Formula	Symmetry	Case	observed	Method	Computed E_gap [eV]
PbGe5	Cm, #8	-	-	HSE06	0.00
silicon diselenide	I-42d, #122	-	SiSe2 (phase not stated): band gap = 2.4 eV	RS-DDH	3.53
Ag3Au3O4	R-3m, #166	-	-	MN15-L	0.00
aluminum monoxycarbide	I-42d, #122	+2% [100] uniaxial strain	-	mBJ	2.92
galena (lead sulfide)	Fm-3m, #225	-	band gap = 0.4 eV (298 K)	HSE06	0.99
HgIn4P4Se	R3m	-	-	HSE06	1.01
VRhZn	P4/nmm, #129	biaxially strained by -2% in the (001) plane	-	optB88-vdW	0.00
Hf3Ti3Fe4Ni2	I4/mmm, #139	-	-	HSE06	0.00
thortveitite-type indium disilicate	-	-1.6% [010] uniaxial strain	-	GW (G0W0 from r²SCAN)	5.33
potassium hexafluoroarsenate	R-3, #148	-	-	LAK	6.41
Au2Sn	P4/nmm	-	-	HSE06	0.00
CuAu-ordered copper gallium diselenide	-	-	CuGaSe2 (chalcopyrite): band gap = 1.7 eV (direct, approximate)	B3PW91	1.22
LiTaRuGe	F-43m	on the lattice of LiTaRuSn	-	SCAN	0.91
TaPt2	I4/mmm, #139	-	-	HSE12s	0.00
ScGe2InSeS4	Cm	-	-	HSE06	0.57
BaSr2Al4O9	R-3m, #166	-	-	revM06	6.87
NaGaTe2	I-42d, #122	-	-	PBEsol	1.44
TiCr5	C2/m, #12	at the lattice parameters of TiV5	-	r2SCAN	0.00
RuRhGa2	P4/mmm, #123	at the lattice parameters of RuRhAl2	-	HSE06	0.00
tin telluride	R-3m, #166	biaxially strained by +1.5% in the (0001) plane	unstrained SnTe (Fm-3m): band gap = 0.18 eV	r²SCAN+rVV10	0.00
SnPbTi2O6	I4mm, #107	-	-	HSE06	2.22
PtN2O2	R-3m, #166	at 1 GPa	-	MS2	2.03
sodium selenide	P-3m1, #164	-	-	HSE06	2.06
GaAl5As6	C222, #21	at the lattice parameters of GaAl5P6	-	HSE06	1.92